DFT results

- a-Al2O3 functionalized with OH at 7.2 groups/nm², surface O atom (bonded to H and 2 Al; donating an H bond to O; 2.5 Å below the adsorbate-free surface's top heavy atom) beside intact adsorbed octafluorocyclobutane, surface concentration Γ = 0.90 nm⁻²: r²SCAN+rVV10 (remark: one small patch, and a learned potential made the glass; the surface is metastable, as it has a lower form; a bond of the surface opens) d_O-H 1.03 Å, d_min(O–Al) 1.78 Å, maximum bond distance r_max(O–Al) 1.80 Å, H···O distance as donor D in D–H···O 1.57 Å